Calculated properties

Q: What does ωB97X-D3(BJ) give for In(CH$_3$)I$_2$ + HI → InI$_3$ + CH$_4$ (gas-phase protonolysis)?
A: The r(In–C) of the reacting bond in the first reactant is 2.12 Å, the MBO of the reacting In–C bond in reactant 1 is 1.07, the q(In) (Hirshfeld, reactant 1) is 0.49 e, the H–I interatomic distance for the bond undergoing reaction in the second reactant is 1.61 Å and the Mayer bond order of the reacting H-I bond in the second reactant is 0.99.